Compound & Space group & Case & Method & Remark & ⁹¹Zr principal hyperfine coupling constant of smallest magnitude [MHz] & ⁹¹Zr hyperfine interaction tensor eigenvalue of second-largest magnitude [MHz] & ⁹¹Zr principal hyperfine coupling constant of largest magnitude [MHz] \\
\hline
HfZrO4 & Pc & N on O's site next to N on O's site, polar orthorhombic phase, Hf and Zr in alternate (001) planes, charge +3, spin 1/2, on the O site with 2 Hf and 1 Zr at a mean 2.11 Å and the O site with 2 Hf and 2 Zr at a mean 2.19 Å, about C1 symmetry, nucleus: Zr with 5 O at 1.97 to 2.20 Å and 2 N at 2.26 to 2.42 Å, 2.42 Å from the atom with the most spin & DFT-HSE06 & the isotropic part is numerically unsure by about 3 MHz; the isotropic part lacks core polarization & 3.20 & 25.9 & 27.0 \\